Simulation summary

MnNb11O12 (I4/mmm) was studied in r2SCAN meta-GGA, where its formation energy equals -2.18 eV per atom.
Y2ZnAs2Se (P63mc) was studied in r2SCAN+rVV10, where its volume equals 24.0 Å³ per atom.
Within r2SCAN+rVV10, Co2PdBi (Pmc21) (remark: the magnetic order is undecided) is found to have a largest atomic moment of 1.98 μB, a magnetisation of 0.65 T, a size of the spin polarisation at Fermi level of 42 % and a lead of parallel spins over the best other order of 0.0 meV per magnetic atom.
Within r2SCAN+rVV10, YAg3PdO4 (R3) is found to have a magnetic moment of 0.00 μB per atom.